With r²SCAN, we obtain for the (V_O + N) complex near the interface of an amorphous Al2O3 layer on ZnO(11-20) (distance from interface 1 into the ZnO: 0.5 Å) (remark: one site in one model; one charge is only metastable; the same calculation in HSE06 missed its lab check) a transition level above valence band of ZnO (+1/0) of -0.21 eV.